Computed values

According to DFT-PBE, VCoP [Pnma] has a bulk modulus of 229 GPa.
According to DFT-PBE, Er1 Fe1 Si1 [#129] has a density of 8.05 g/cm³, an energy above competing phases of -34 meV/atom and a states at Fermi level of 0.87 per eV per atom.
According to vdW-DF3-opt2, Bi1 Br2 O2 Tl1 [#59] has a volume of 22 Å³/atom.
According to DFT-r2SCAN, Mg1 O4 Re1 [#13] has a largest atomic moment of 0.43 μB, a magnetisation of 0.18 T, a size of the spin polarisation at Fermi level of 100 % and a lead of parallel spins over the best other order of 1 meV per magnetic atom.
According to r2SCAN with spin-orbit coupling, self-consistent, Fe2 Ir1 Ni1 [#123] has a self-consistent anisotropy constant K in r2SCAN of 6.70 MJ/m³ and a self-consistent anisotropy energy per magnetic atom in r2SCAN of 0.526 meV.
When MnSe (NaCl type, Fm-3m) is measured, the band gap is 2.5 eV. According to DFT-PBE, manganese selenide (MnSe) [#221] has a calculated band gap of 0.0 eV.
Experiment gives FeB (orthorhombic, Pnma) a density of 6.73 g/cm³. At the DFT (LDA) level, iron monoboride (FeB) [#63] shows a density of 7.50 g/cm³ and a states at Fermi level of 0.96 per eV per atom.
At the DFT-r2SCAN level, NaNi2O4 [P2/m] shows a density of 4.47 g/cm³ and a cohesive energy of 4.36 eV/atom.